First-principles data

According to r²SCAN+rVV10//rev-vdW-DF2, the reaction Ti(NH3)Cp2* → Ti(NH2)Cp2* + H* on N/Ti-terminated TiN(100) (remark: the same calculation in rev-vdW-DF2 missed its lab check; the barrier may be far too high, as the path may not begin at the reactant's lowest pose) has an activation energy from the adsorbed reactant of 0.79 eV.

At the r²SCAN+rVV10//rev-vdW-DF2 level, the reaction SiOCH(CH3)2* → CH3CH(CH3)O* + Si* on Si/Ti-terminated C54-TiSi2(131) (axes a < b < c) (remark: the same calculation in rev-vdW-DF2 missed its lab check) shows an activation energy from the adsorbed reactant of 0.18 eV.

At the r²SCAN+rVV10//rev-vdW-DF2 level, the reaction Ru(CO)4* → Ru(CO)3* + CO* on Ru(0001) precovered with 5.9 O per nm² (1.02 nm² cell) (remark: the same calculation in rev-vdW-DF2 missed its lab check on clean surfaces' barriers; the layer rearranges into a higher form than its reference, and a lower one may exist) shows an activation energy from the adsorbed reactant of 0.20 eV and an apparent activation energy relative to the gas-phase reactant of -3.35 eV.

According to rev-vdW-DF2, the elementary step *SiCl$_2$I$_2$ → *SiClI$_2$ + *Cl on the Ni/Si-terminated (010) facet of NiSi in the cell setting with b < a < c (remark: this method missed its lab check; the path may rise further; only an estimate, as no saddle converged) has an activation energy from the adsorbed reactant of 0.17 eV and an apparent activation energy relative to the gas-phase reactant of -0.69 eV.